crystal  space group  case  functional  remark  result  expt.
KRbSn2O3  R-3m, no. 166  -  PBEsol  -  cell volume per atom 22.1 A^3/atom  -
TaVC  P3m1  (11-20) surface, 7.5 Å film  PBEsol  -  work function 3.62 eV  -
ordered LiCl0.5Br0.5  P3m1, no. 156  V_Cl[0] center, calculated in a cell of 36 atoms  r2SCAN0  -  theoretical widest gap in the density of states around EF 3.999 eV; theoretical occupied-unoccupied gap 2.176 eV; total magnetization of the cell 1 μB; largest single-site spin moment (m_max) 0.013 μB  -
rhodium  -  film, in (11-20) orientation,, about 8 Å thick, with palladium in place of the outermost rhodium  RPBE+SOC  -  work function 4.56 eV  -
CsRbSnBr2Cl4  I-4m2, no. 119  -  TPSS  doubtful: it includes the strain energy of another functional's geometry  ΔEf -1.50 eV atom⁻¹  -
tellurobismuthite (bismuth telluride)  -  -  r2SCAN+D4  -  ΔEf -0.27 eV atom⁻¹  formation enthalpy -18.7 kcal/mol (rhombohedral, 298 K)
CrTiHfN3  Imm2, no. 44  -  HSE03  -  net spin moment 0.43 μ_B/atom  -
LaY2ScO6  R3, no. 146  -  PW91  doubtful: it includes the strain energy of another functional's geometry  ΔH_mix relative to Y3ScO6 (R3) and La3ScO6 (R3) -7.059 meV per atom  -
Al2NP  P3m1, no. 156  (11-20) facet, 7.0 Å slab  PBE  -  E_vac − E_VBM 5.32 eV  -
IrCoSi4  R-3m  (11-20) surface, 7.7 Å film  PBE  -  work function 4.87 eV  -
cubic spinel cadmium indate  -  V_Cd[0] center, calculated in a cell of 28 atoms  RPBE  -  total magnetization of the cell 1.998 μB; largest single-site spin moment (m_max) 0.286 μB  -
Li2Pd3SN8  R-3m, no. 166  -  r2SCAN  -  ΔEf 0.82 eV atom⁻¹  -
Pt3Pd2  C2/m, no. 12  -  vdW-DF-C09  -  density of states N(E) averaged over approximately EF ± 0.2 eV 1.779 states/eV per atom  -
Cs2SnI6  Fm-3m  -  HSE06@PBE  -  theoretical band gap Eg 0.96 eV  -
AlScGaN3  I4mm, no. 107  (110) facet, 6.5 Å slab  vdW-DF  -  theoretical Eg^dir 1.579 eV  -
LiGeSiN3  Cm  -  PBE  -  density ρ 3.889 g cm⁻³; mean nearest-neighbour distance 1.809 Å; a-axis lattice constant 5.456 Å; b 9.449 Å; cell parameter along the c axis 4.958 Å; lattice angle β of the conventional cell 90.03 deg  -
InAl2P3  Imm2, no. 44  (100) facet, 4.0 Å slab  PBEsol  -  E_vac − E_VBM 5.83 eV  -
niobium-tin  Pm-3m, no. 221  (111) facet, 7.2 Å slab  PBE  doubtful: the k-mesh, or the interpolation on it, may be too coarse  density of states N(E) averaged over approximately EF ± 0.2 eV 1.377 states/eV per atom  -
InBP2  R3m, no. 160  Sn_In center, 1 out of 7  PBEsol  -  density of states N(E) averaged over approximately EF ± 0.4 eV 0.181 states/eV per atom  -
α-molybdenum diboride  P6/mmm, no. 191  -  r2SCAN  -  a-axis lattice constant 3.024 Å; cell parameter along the c axis 3.314 Å; density ρ 7.435 g cm⁻³; mean nearest-neighbour distance 1.967 Å; minimum nearest-neighbour distance 1.746 Å  a = 3.04, c = 3.07 Å (C32), density 7.8 g/cm³ (hexagonal)
BaAsBr  Cc, no. 9  (010) facet, 9.8 Å slab  PBEsol  doubtful: the cells may differ in a second way, such as a distortion that only some of them made, so their differences needn't come from the stated change  mean nearest-neighbour distance 2.843 Å; geometric slab thickness excluding atomic radii 9.288 Å; minimum nearest-neighbour distance 2.278 Å  -
tavorite LiHFePO5  -  V_O[0] center (site 1 of 5), calculated in a cell of 36 atoms  PBE  not the ground state; doubtful  total magnetization of the cell 20 μB  -
ordered SnS1.5Se0.5  Pm, no. 6  two-dimensional (2D) nanosheet, 4-layer  PBE+D3(BJ)  doubtful  E_vac − E_VBM 6.35 eV  -
TiSnS4  -  film, in (110) orientation,, thickness ≈ 8 Å, indices referred to the ordered cell, Se substituted for the outermost S  HSE06  -  theoretical Eg^dir 1.352 eV  -